DFT results

r2SCAN meta-GGA run on AlZn2PdRh2Zr3 (No. 38) finished: Re εr at 633 nm wavelength = 2.6, imaginary relative permittivity (2nk) at 633 nm = 25
r2SCAN meta-GGA run on La2Pt4GaP3 (P-4m2) finished: Re εr at 633 nm wavelength = 5.6, imaginary relative permittivity (2nk) at 633 nm = 16
r2SCAN meta-GGA run on Pd3Ti (No. 194) finished: Re εr at 633 nm wavelength = 1.4, imaginary relative permittivity (2nk) at 633 nm = 39
r2SCAN meta-GGA run on GaAuNb3 (No. 198) finished: Re εr at 633 nm wavelength = 0.37, imaginary relative permittivity (2nk) at 633 nm = 30
r2SCAN meta-GGA run on Ti5SiSb2 (No. 140) finished: Re εr at 633 nm wavelength = 1.9, imaginary relative permittivity (2nk) at 633 nm = 14
r²SCAN+rVV10 run on Sn2BaAs2 (No. 166) finished: Re εr at 633 nm wavelength = 20, imaginary relative permittivity (2nk) at 633 nm = 15
r2SCAN meta-GGA run on Zn5Cu5Ca2 (No. 47) finished: Re εr at 633 nm wavelength = -16, imaginary relative permittivity (2nk) at 633 nm = 7.1
r2SCAN meta-GGA run on CuGdSi (No. 194) finished: Re εr at 633 nm wavelength = -4.8, imaginary relative permittivity (2nk) at 633 nm = 9.6